First-principles data

Q: What does GGA-PBEsol give for monoclinic In2K2S3Te [C2]?
A: The mean distance from the K site to its 4 nearest neighbours is 3.211 Å.